NiSi (space group Pmmn), In substituting for Si, 1 in 16; HSE03; electronic DOS in a window of about ±0.4 eV centered on the Fermi energy 0.209 states/eV per atom